First-principles data

compound; space group; case; functional; result
tetragonal GeAs; -; -; PET-OMat-S (machine-learned potential); energy of formation 0.1 eV per atom
HfBiSb; P4/nmm, #129; periodic 1/1 multilayer; HSE06 hybrid DFT; volume 26 Å³ per atom
ZrIr2Cu; P4/mmm; -; DFT (PBEsol); energy of formation -0.6 eV per atom
InBiV2O8; I-4, #82; periodic 1/1 multilayer; r2SCAN meta-GGA; "onset of strong absorption (10 per μm) 2.575 eV; reflectance at 589 nm 22.92 %; refractive index at 589 nm 2.837; extinction coefficient at 589 nm 0.000; refractive index at 193 nm 2.528; extinction coefficient at 193 nm 1.514"
TiSeHBr; R3m, #160; -; rev-vdW-DF2; volume 17 Å³ per atom
L12 TaCo3; -; -; PBEsol+DMFT; "largest lasting moment of a d shell in the paramagnet 0.216 μB; largest instantaneous moment of a d shell 1.439 μB; mass enhancement of the quasiparticles 1.476"
Ti4CdAu; Pmmn, #59; periodic 2/2 multilayer; mBEEF; density of states within about 0.4 eV of the Fermi level 0.882 states/eV per atom
MgIrZn; Amm2, #38; -; PET-OMat-S (machine-learned potential); "shear modulus (Hill average) 60.04 GPa; Young's modulus (Hill average) 155.4 GPa; Poisson's ratio (Hill average) 0.294; longitudinal speed of sound in a polycrystal 4.462 km/s; transverse speed of sound in a polycrystal 2.408 km/s; elastic Debye temperature 324.0 K"
PdAgAuSe; Amm2, #38; periodic 1/1 multilayer; DFT (PBEsol); volume 18 Å³ per atom
fluorite-type PtAl2; -; -; SevenNet-l3i5 (machine-learned potential); bulk modulus 129 GPa
Zr2CuAsP; P3m1, #156; periodic 2/2 multilayer; DFT (PBEsol); "transverse speed of sound in a polycrystal 2.828 km/s; elastic Debye temperature 368.5 K"
TaMoIr4Co2; Pm, #6; periodic 1/1 multilayer; DFT (PBEsol); volume 14 Å³ per atom
Ta5Mn; Cmmm; -; SevenNet-l3i5 (machine-learned potential); bulk modulus 203 GPa
Ni4CuAu; P-3m1, #164; periodic 1/1 multilayer; DFT-LDA; "density of states within about 0.4 eV of the Fermi level 1.415 states/eV per atom; spin polarisation near the Fermi level -48.19 %; largest spin moment on one atom 0.525 μB"
ErVS4; I4_1/amd, #141; -; SevenNet-l3i5 (machine-learned potential); "shear modulus (Hill average) 13.27 GPa; Young's modulus (Hill average) 37.25 GPa; elastic constant C11 101.8 GPa; elastic constant C12 27.94 GPa; elastic constant C13 49.61 GPa; elastic constant C33 131.7 GPa"
NbWB4; R3m; 1 + 1 superlattice; DFT (PBEsol); energy of formation -0.6 eV per atom